Simulation summary

PBEsol ΔSCF on r2SCAN+rVV10 geometries gives a C atom (bonded to 3 H and Si; one of 3 alike) of intact adsorbed SiHMe3 on fluorinated monoclinic HfO2(-111), with 18.3 F per nm² (coverage 0.76 per nm²) (remark: its lab check passed, but had no case like this; the surface is metastable, as it has a lower form; a bond of the surface opens) a C 1s core-level binding energy (CLBE, from the surface's pre-adsorption vacuum level, aligned to one measured peak) of 289.82 eV.
HSE06 ΔSCF on r2SCAN+rVV10 geometries gives a C atom (in C10H10O3Y; bonded to H, 2 C and Y; C-C 1.41 to 1.42 Å, C-Y 2.61 Å; one of 7 alike) of the adsorbed product of the step O-Y(C5H5)2* + O3 → O-Y(C5H5)(C5H5O3)* (earlier: YCp3 binds at O-H and loses Cp as CpH) on SiO2(101) (α-cristobalite, single SiOH: 4.9 nm⁻²) (coverage 0.61 per nm²) (remark: its lab check passed, but had no case like this; the product may have lower forms) a C 1s core-level binding energy (CLBE, from the surface's pre-adsorption vacuum level, aligned to one measured peak) of 289.60 eV.